Computed values

Calculations on GaAl2Sb3 in Cc with r²SCAN+rVV10 and r²SCAN (remark: signs depend on the cell's orientation) yield a piezoelectric coefficient e11 of 0.10 C/m², a piezoelectric coefficient e12 of -0.10 C/m², a piezoelectric coefficient e13 of 0.00 C/m², a piezoelectric coefficient e15 of 0.07 C/m², a piezoelectric coefficient e24 of 0.07 C/m² and a piezoelectric coefficient e26 of -0.10 C/m².